DFT results

Calculations on F substituting for O (F_O) in cubic Y₂O₃ [Ia3̄, #206] (charge 0, spin 1/2, about C1 symmetry, nucleus: Y with 6 O at 2.24 to 2.37 Å, 3.72 Å from the atom with the most spin) with DFT-HSE06 (remark: hardly checked against measurements for such a metal; this charge is never the stable one; the orbital term is left out, and may be large; the isotropic part lacks core polarization) yield a ⁸⁹Y Fermi contact coupling a_iso of -21.1 MHz and a ⁸⁹Y uniaxial hyperfine constant (A∥ − a_iso)/2 of -2.69 MHz.